Computed values

AlNaSiO4 in I-4, No. 82
functional: DFT-PBEsol
incompressibility: 57 GPa
observed: AlNaSiO4 (calcium ferrite type, Pnma): bulk modulus = 185 GPa (polycrystal, third-order Birch-Murnaghan fit, K' refined, diamond anvil cell XRD)

InPd7 in I4/mmm, No. 139, pressure: 2.5 GPa
functional: OFR2
density of states within about 0.2 eV of the Fermi energy: 1.224 states/eV per atom

Sc2H2FBr3 in P3m1, No. 156
functional: PET-MAD-S 1.6+D3(BJ) (machine-learned potential)
lowest optical-branch frequency at the BZ center (negative for an imaginary mode): 27.27 cm⁻¹

GaB3N4 in Imm2, No. 44, pressure: 2 GPa
functional: HSE06@PBE
calculated minimum vertical band gap: 3.546 eV

Sr2RuPt3Si4 in P-4m2
functional: r2SCAN+SOC
density of states within about 0.2 eV of the Fermi energy: 0.380 states/eV per atom

SnV2WS8 in P2/m, No. 10
functional: DFT (LDA)
remark: doubtful: it includes the strain energy of another functional's geometry
formation energy: -0.78 eV/atom

AgNa2PS4 in I-4, No. 82
functional: PET-MAD-S 1.6 (machine-learned potential)
remark: without LO-TO splitting
highest phonon wavenumber at q = 0 (without LO–TO splitting): 511 cm⁻¹

BiNdTe in P4/nmm, No. 129
functional: PET-OMat-S (machine-learned potential)
elastic modulus C44: 21.61 GPa
ν_H: 0.263
speed of sound (longitudinal, polycrystalline): 3.212 km/s
transverse elastic wave velocity in the polycrystal: 1.823 km/s
Debye temperature from elastic wave velocities: 190.1 K

Co21Mn2B6 in Fm-3m, No. 225, pressure: 3 GPa
functional: PET-OMat-S (machine-learned potential)
mean atomic volume: 9.5 Å^3/atom

GaCo2Ta in P4/mmm, No. 123
functional: r2SCAN+SOC
density of states within about 0.2 eV of the Fermi energy: 0.384 states/eV per atom
largest local spin magnetic moment μ_spin: 1.151 μB
magnitude of the largest atomic orbital magnetic moment: 0.042 μB

SnSr3S4 in Pm-3m, No. 221
functional: DFT-r2SCAN
formation energy: -1.97 eV/atom

Ga4BPAs4 in Imm2, No. 44
functional: r2SCAN0
calculated minimum vertical band gap: 1.791 eV

Au2Pt7Cu5W2 in I-42m, No. 121
functional: EAM (force field)
lowest optical-branch frequency at the BZ center (negative for an imaginary mode): 59.07 cm⁻¹

La2CCl2 in P-3m1, No. 164, keeping the Gd2CCl2 lattice
functional: r2SCAN+SOC
average electron effective mass: 0.44 m0

LaHBrI in P-3m1, No. 164
functional: HSE06+D3(BJ)
mean atomic volume: 26.0 Å^3/atom

1T-hafnium ditelluride, biaxially strained by -1.2% in the (0001) plane
functional: DFT (LDA)
mean atomic volume: 26.9 Å^3/atom